{"compound": "CaLa4Ag5", "space_group": "No. 123", "method": "BEEF-vdW", "remark": "doubtful: it includes the strain energy of another functional's geometry", "ΔH_f [eV per atom]": -0.28}
{"compound": "MgCdTe2", "space_group": "No. 8", "method": "r2SCAN", "ΔH_f [eV per atom]": -0.81}
{"compound": "Mg4Ag4BiSb3", "space_group": "No. 107", "method": "OFR2", "remark": "doubtful: it includes the strain energy of another functional's geometry", "ΔH_f [eV per atom]": -0.18}
{"compound": "SnPbO3", "space_group": "No. 148", "method": "r2SCAN+rVV10", "ΔH_f [eV per atom]": -1.67}
{"compound": "TiRhGe", "space_group": "No. 194", "method": "LDA", "remark": "doubtful: it includes the strain energy of another functional's geometry", "ΔH_f [eV per atom]": -0.79}
{"compound": "SrMg2Ag4", "space_group": "No. 139", "method": "HSE06", "remark": "doubtful: it includes the strain energy of another functional's geometry", "ΔH_f [eV per atom]": -0.23}
{"compound": "V2Sn", "space_group": "I4/mmm", "method": "r2SCAN+rVV10", "remark": "doubtful: it includes the strain energy of another functional's geometry", "ΔH_f [eV per atom]": -0.12}
{"compound": "MgBeSe2", "space_group": "No. 8", "method": "PBEsol", "ΔH_f [eV per atom]": -0.96}
{"compound": "IrPd8", "space_group": "No. 139", "method": "SevenNet-0 (machine-learned potential)", "ΔH_f [eV per atom]": 0.06}
{"compound": "Ti3Se3S2Te", "space_group": "No. 8", "method": "HSE06+D3(BJ)", "remark": "doubtful: it includes the strain energy of another functional's geometry", "ΔH_f [eV per atom]": -1.28}
{"compound": "RuWNiCuAl4", "space_group": "Fmm2", "method": "HSE06", "remark": "doubtful: it includes the strain energy of another functional's geometry", "ΔH_f [eV per atom]": -0.43}
{"compound": "ZnCdO4", "space_group": "No. 14", "method": "HSE06", "ΔH_f [eV per atom]": -0.65}
{"compound": "Y4Ni2Ru2Ga", "space_group": "No. 8", "method": "optB88-vdW", "remark": "doubtful: it includes the strain energy of another functional's geometry", "ΔH_f [eV per atom]": -0.52}
{"compound": "BaSrVO4", "space_group": "Cmcm", "method": "PBEsol", "ΔH_f [eV per atom]": -2.84}
{"compound": "InGa3Te2Se2", "space_group": "No. 8", "system": "isolated sheet, 1-layer slab", "method": "r2SCAN", "remark": "doubtful: it includes the strain energy of another functional's geometry", "ΔH_f [eV per atom]": -0.49}
{"compound": "K2YScTe8", "space_group": "No. 89", "method": "MS2", "remark": "doubtful: it includes the strain energy of another functional's geometry", "ΔH_f [eV per atom]": -0.99}
{"compound": "Ta3Mo8", "space_group": "No. 12", "method": "HSE06", "remark": "doubtful: it includes the strain energy of another functional's geometry", "ΔH_f [eV per atom]": -0.16}
{"compound": "CaRu2O6", "space_group": "No. 162", "method": "r2SCAN", "ΔH_f [eV per atom]": -1.56}
{"compound": "Ga6PSb3As2", "space_group": "No. 5", "method": "PET-OMat-S (machine-learned potential)", "ΔH_f [eV per atom]": -0.21}
{"compound": "KGdS2", "space_group": "No. 166", "method": "PBEsol", "ΔH_f [eV per atom]": -1.93}
{"compound": "LaBiO4", "space_group": "C2/c", "method": "BLYP", "remark": "doubtful: it includes the strain energy of another functional's geometry", "ΔH_f [eV per atom]": -1.95}
{"compound": "KAg3ZrSe4", "space_group": "No. 215", "method": "LAK", "ΔH_f [eV per atom]": -0.89}
{"compound": "In3Ga2As4Sb", "space_group": "R3m", "method": "MS0", "remark": "doubtful: it includes the strain energy of another functional's geometry", "ΔH_f [eV per atom]": -0.22}
{"compound": "Sc3Sn4Si", "space_group": "No. 174", "method": "OFR2", "remark": "doubtful: it includes the strain energy of another functional's geometry", "ΔH_f [eV per atom]": -0.41}
{"compound": "Pt4PdAu", "space_group": "No. 123", "method": "PET-MAD-S 1.6 (machine-learned potential)", "ΔH_f [eV per atom]": 0.00}
{"compound": "ZrPtNi3Pd", "space_group": "No. 160", "method": "SevenNet-l3i5 (machine-learned potential)", "ΔH_f [eV per atom]": -0.45}
{"compound": "Fe2PtNi", "space_group": "No. 139", "method": "LDA", "remark": "doubtful: it includes the strain energy of another functional's geometry", "ΔH_f [eV per atom]": -0.06}
{"compound": "WSnS4", "space_group": "No. 8", "method": "rMS-RPBEl", "remark": "doubtful: it includes the strain energy of another functional's geometry", "ΔH_f [eV per atom]": -0.14}
{"compound": "CuGaAl", "space_group": "P4/nmm", "method": "PBEsol", "ΔH_f [eV per atom]": -0.15}
{"compound": "Ru2IrCo2", "space_group": "No. 160", "method": "optB86b-vdW", "remark": "doubtful: it includes the strain energy of another functional's geometry", "ΔH_f [eV per atom]": 0.15}
{"compound": "ScCu5", "space_group": "F-43m", "method": "HSE06", "ΔH_f [eV per atom]": -0.16}
{"compound": "CsLiCu2Br4", "space_group": "No. 23", "method": "MACE-MPA-0+D3(BJ) (machine-learned potential)", "ΔH_f [eV per atom]": -1.13}